Calculations on SrCaGaSbO₆ in I4̄ with r²SCAN+D3(BJ) (remark: doubtful: the cell and its end members may not have kept one structure) yield a ΔH_mix relative to Sr₂GaSbO₆ (I4/m) and Ca₂GaSbO₆ (I4/m) of 5.103 meV atom⁻¹.